DFT results

Y/Mo co-substituted Pca2₁ ZrO₂ (Y on 12.5% of cation sites, Mo on 6.25% of cation sites), stress-free, one SQS (Zr₂₆Y₄Mo₂O₆₄), homogeneous switching, polar layers become spacers and spacers become polar by DFT (PBEsol) (remark: the same calculation in r2SCAN+rVV10 missed its lab check; real films switch at far lower fields) → intrinsic coercive field from the maximum slope of the switching path, forward 7.1 MV/cm, backward intrinsic coercive field (maximum-slope estimate from the switching path) 6.9 MV/cm
wurtzite Al0.67Sc0.33N with La on 4.17% of the cation sites, stress-free, one quasi-random Al30Sc16La2N48 cell, uniform polarization reversal through the layered hexagonal structure by DFT-LDA (remark: the same calculation in r2SCAN+rVV10 missed its lab check; real films switch at far lower fields) → intrinsic coercive field from the maximum slope of the switching path, forward 11.1 MV/cm, backward intrinsic coercive field (maximum-slope estimate from the switching path) 12.4 MV/cm
Zn and Si co-doped wurtzite GaN (16.7% and 16.7% of cation sites, respectively), zero stress, single Ga₃₂Zn₈Si₈N₄₈ SQS, homogeneous polarization switching via the nonpolar h-BN-like phase by r2SCAN+rVV10 (remark: this method missed its lab check; real films switch at far lower fields) → intrinsic coercive field from the maximum slope of the switching path, forward 44.0 MV/cm, backward intrinsic coercive field (maximum-slope estimate from the switching path) 45.2 MV/cm
vacancy-compensated Al-doped Pca2₁ HfO₂, Al on 6.25% of cation sites and vacancies on 1.56% of O sites, (001) thin film, in-plane biaxial strain +1%, one Hf₃₀Al₂O₆₃ quasirandom supercell, homogeneous ferroelectric switching along the Pbcm path in which O²⁻ penetrates the cation planes by DFT (PBEsol) (remark: the same calculation in r2SCAN+rVV10 missed its lab check; real films switch at far lower fields) → intrinsic coercive field from the maximum slope of the switching path, forward 19.6 MV/cm, backward intrinsic coercive field (maximum-slope estimate from the switching path) 16.5 MV/cm